Calculated properties

Within r2SCAN, the (001) Ba2PdAu surface (space group P21/m) is found to have a vacuum work function of 1.94 eV.